Calculated properties

formation of CH3C(CH2)(CH3)NH2* and H* from (CH3)3CNH2* on the Rh(111) slab with Cp preadsorbed at a surface density of 1.9 nm⁻², A = 1.57 nm²; rev-vdW-DF2 (remark: this method missed its lab check on clean surfaces' barriers; the clean surface's cell may differ in width); coverage-induced shift of the transition-state energy from its clean-surface value, both relative to the gas phase: 0.33 eV
cubic CdS in F-43m, I atom occupying a S lattice site; DD-RSH-CAM + a hydrogenic model with r²SCAN's band mass (remark: this method missed its lab check); (1+/0) CTL above the VBM: 2.65 eV; (1+/0) CTL below the CBM: 0.03 eV; vs experiment: CdS (P63mc): defect level below the conduction band 32.1 meV, or 0.0321 eV (for I, donor, S site), defect level below the conduction band 32.1 meV (for I, donor)
4H-SiC, F–vacancy complex (F_C–V_C), h and k C sites, moment 0 μB for q = +1 and 1 μB for q = 0, metastable structure for q = 0; hybrid DFT (HSE06) (remark: it has rearranged away from the named sites; such values missed their lab check); Franck–Condon relaxation energy in charge state +1 after a vertical transition from charge state 0: 0.49 eV; Huang–Rhys factor in charge state +1, starting from the geometry of charge state 0: 10; ħω_eff, charge state q = +1, along the +1/0 configuration coordinate: 43 meV; Franck–Condon relaxation energy in charge state 0 after a vertical transition from charge state +1: 0.46 eV; Huang–Rhys factor in charge state 0, starting from the geometry of charge state +1: 9.0; ħω_eff, charge state q = 0, along the +1/0 configuration coordinate: 45 meV
a-Si:H with 10 at.% H (H12Si108 model), reaction Si-H + CH3OH → Si-OCH3 + H2 of one molecule with one Si-H bond, at one 1.5 Å bond picked for a low transition state, with the attacked Si bonded to H at 1.50, Si at 2.35, Si at 2.45 and Si at 2.49 Å, and the leaving H to 1 Si, with the molecule beside it, before it reacts; r²SCAN+rVV10 (remark: a learned potential made the glass); distance of the departing hydrogen atom from the attacked silicon atom: 1.50 Å; Si(attacked)–O(molecule) distance: 3.15 Å; distance of the transferred hydrogen atom from the molecule's oxygen atom: 0.97 Å; distance d between the departing hydrogen and the hydrogen being transferred: 3.44 Å